Computed values

gas-phase reaction Ru(C2H5)Cp(CO) + Si(OH)(CH3)(OSiH3)2 → RuH(OSi(CH3)(OSiH3)2)(C2H5)Cp(CO), second reactant: a molecular model of a silanol beside a methyl; surface modeled: a low-k organosilicate; ωB97X-D3(BJ) (remark: a species has a lower, rearranged form); entropy of reaction at 298 K and 1 bar: -219.6 J/(mol K); zero-point energy correction to the reaction enthalpy: 6.7 kJ/mol
surface reaction SiH₂Cl₂(a) → SiH₂Cl(a) + Cl(a) on the Si termination of TiSi(210) (unit cell axes b < c < a); rev-vdW-DF2 (remark: not checked against measurements); reaction energy for separately adsorbed reactants and products: -0.32 eV